## RhSn$_{2}$ in Cmce, under biaxial strain of +2% in the (010) plane, other dimensions fixed
HSE06 hybrid DFT results
DOS near E$_{F}$ (about ±0.4 eV): 0.302 states/eV per atom
E$_{strained}$ − E$_{unstrained}$: 13.09 meV per atom
mean in-plane normal stress in the tension-positive convention: 4.939 GPa

## Mo2VSe2Te4 in P3m1
revTPSS results
largest on-site spin moment: 1.074 μ_B

## Ti$_{3}$Nb$_{4}$N$_{7}$ in R-3m, at 3 gigapascals
r2SCAN meta-GGA results
(V − V$_{0}$)/V$_{0}$: -0.947 %

## Fe$_{4}$CoAl$_{2}$ in R-3m, using the Fe$_{4}$CoGa$_{2}$ cell parameters
DFT (PBEsol) results
DOS near E$_{F}$ (about ±0.2 eV): 0.906 states/eV per atom
spin polarization around the Fermi energy: -1.14 %
largest on-site spin moment: 2.089 μ_B
MCA energy (positive for easy-axis anisotropy): 0.084 meV per atom
MCA energy density (+ easy axis, − easy plane): 1.174 MJ/m³
orbital magnetic moment of the most magnetic element: 0.045 μ_B